DFT results

monoclinic C2 Hf2 Ti1 in No. 12
functional: r²SCAN
perceptual lightness L*: 70
CIE a*: 1
CIE b*: 0.00
metric chroma C*<sub>ab</sub>: 1

orthorhombic Hf6 Ir1 Ru5 in No. 71
functional: r²SCAN
enthalpy of formation: -0.9 eV/atom